First-principles data

When La2Ni2Ge2C (C2/m) is calculated with r2SCAN, the Im ε_inter at ħω = 0.5 eV is 48, the Im ε_inter at ħω = 0.75 eV is 36, the Im ε_inter at ħω = 1 eV is 29, the Im ε_inter at ħω = 1.25 eV is 20, the Im ε_inter at ħω = 1.5 eV is 18 and the Im ε_inter at ħω = 2 eV is 16.
We ran r2SCAN on YMgNi4 (F-43m) and found that its Im ε_inter at ħω = 0.5 eV is 73, its Im ε_inter at ħω = 0.75 eV is 79, its Im ε_inter at ħω = 1 eV is 45, its Im ε_inter at ħω = 1.25 eV is 36, its Im ε_inter at ħω = 1.5 eV is 32 and its Im ε_inter at ħω = 2 eV is 15.